First-principles data

compound & space group & functional & volume-specific absorption cross-section σ$_{abs}$/V of a small sphere in H₂O (400–700 nm) [μm²/μm³] & volume-specific absorption cross-section σ$_{abs}$/V of a small sphere in H₂O (700–1350 nm) [μm²/μm³] \\
\hline
tetragonal UTcNi$_2$ & #123 & r2SCAN meta-GGA & 7.0 & 3.1 \\
Ti2ZnC & P63/mmc & r2SCAN meta-GGA & 15 & 7.7 \\
La4RuIr & C2/c & r2SCAN meta-GGA & 17 & 5.9 \\
orthorhombic ScPd$_3$Au$_2$ & #65 & r2SCAN meta-GGA & 13 & 6.0 \\